Rb2TbHoTe4 (P2/m, monoclinic) was studied in r2SCAN+rVV10 shifted to the HSE06 gap, where its RI (λ = 589 nm, ⊥ ab plane) equals 2.58, its refractive index at 589 nm for light polarized along a equals 2.87 and its b-axis refractive index at 589 nm equals 2.87.